MS-PBEl run on Nb6RhAu [Pm-3] finished: calculated bandgap = 0.0 eV